[PBEsol] HgNaPS4 (I-4, tetragonal): lowest optical-branch frequency at the BZ center (negative for an imaginary mode) = 10.18 cm-1
[EAM (force field)] Mo4W3 (C2/m, monoclinic): lowest optical-branch frequency at the BZ center (negative for an imaginary mode) = 100.2 cm-1
[PET-OMat-S (machine-learned potential)] InCoTiHf (P4mm, tetragonal): lowest optical-branch frequency at the BZ center (negative for an imaginary mode) = 80.55 cm-1
[PBEsol] ZnTa8 (I4/mmm, tetragonal): lowest optical-branch frequency at the BZ center (negative for an imaginary mode) = 77.60 cm-1
[PET-OMat-S (machine-learned potential)] PtRh2Mn3 (P-3m1, trigonal): lowest optical-branch frequency at the BZ center (negative for an imaginary mode) = 73.92 cm-1
[PBEsol] MgBeZnTe3 (P3m1): lowest optical-branch frequency at the BZ center (negative for an imaginary mode) = 34.51 cm-1
[PET-OMat-S (machine-learned potential)] Cu2MnMgS4 (I-42m, tetragonal): lowest optical-branch frequency at the BZ center (negative for an imaginary mode) = 72.69 cm-1
[PET-MAD-S 1.6 (machine-learned potential)] AlBaLiF6 (P312, trigonal): lowest optical-branch frequency at the BZ center (negative for an imaginary mode) = 56.78 cm-1
[PET-OMat-S (machine-learned potential)] TiWHf2O8 (Imm2, orthorhombic): lowest optical-branch frequency at the BZ center (negative for an imaginary mode) = -321.4 cm-1
[PET-OMat-S (machine-learned potential)] HgCdSSe (P3m1, trigonal): lowest optical-branch frequency at the BZ center (negative for an imaginary mode) = 31.68 cm-1
[PBEsol] AgNa2Cl3 (Immm, orthorhombic): lowest optical-branch frequency at the BZ center (negative for an imaginary mode) = 53.97 cm-1, relative permittivity εr (electronic contribution, averaged over directions) = 3.311, mean long-wavelength refractive index = 1.819
[PBEsol] Y4CN (Imma): lowest optical-branch frequency at the BZ center (negative for an imaginary mode) = 110.9 cm-1
[PBEsol] Al3Co2 (R-3m, rhombohedral): lowest optical-branch frequency at the BZ center (negative for an imaginary mode) = 80.96 cm-1
[PBEsol] Ag5Sc4Mg (P4/mmm, tetragonal): lowest optical-branch frequency at the BZ center (negative for an imaginary mode) = 48.71 cm-1
[SevenNet-l3i5 (machine-learned potential)] IrRuMnNb (F-43m, cubic): lowest optical-branch frequency at the BZ center (negative for an imaginary mode) = 86.77 cm-1
[PET-OMat-S (machine-learned potential)] Y3PtIn5 (P-62m): lowest optical-branch frequency at the BZ center (negative for an imaginary mode) = 72.91 cm-1
[PBEsol] GaAuZr (F-43m, cubic): lowest optical-branch frequency at the BZ center (negative for an imaginary mode) = 166.4 cm-1
[PBEsol] Ba4AsP (P4/mmm): lowest optical-branch frequency at the BZ center (negative for an imaginary mode) = 40.11 cm-1
[PBEsol] AgHg2AlSe4 (I-42m): lowest optical-branch frequency at the BZ center (negative for an imaginary mode) = 22.13 cm-1
[PBEsol] Al2NiTi (P3m1, trigonal): lowest optical-branch frequency at the BZ center (negative for an imaginary mode) = 97.92 cm-1
[PBEsol] GaCdNO (Pca21, orthorhombic): lowest optical-branch frequency at the BZ center (negative for an imaginary mode) = 70.74 cm-1
[SevenNet-0 (machine-learned potential)] Pt3Cu2 (P-3m1): lowest optical-branch frequency at the BZ center (negative for an imaginary mode) = 33.86 cm-1
[PBEsol] AlIr2TiY (I-4m2, tetragonal): lowest optical-branch frequency at the BZ center (negative for an imaginary mode) = 104.6 cm-1
[PET-MAD-S 1.6 (machine-learned potential)] Zn2AuMg (I-4m2, tetragonal): lowest optical-branch frequency at the BZ center (negative for an imaginary mode) = 93.39 cm-1